Within PBEsol on rescaled r2SCAN geometries (VASP), Cu substituting for Ag at an intrinsic stacking fault (ISF) on (111) in Ag [Fm-3m, No. 225] (relative to the bulk site) (remark: not checked against measurements) is found to have an E_seg (hexagonal stacking, 1.2 Å from the fault midplane) of 0.006 eV, an E_site at d = 3.6 Å from the fault center (cubic layer) of 0.003 eV and an E_site at d = 5.9 Å from the fault center (cubic layer) of 0.000 eV.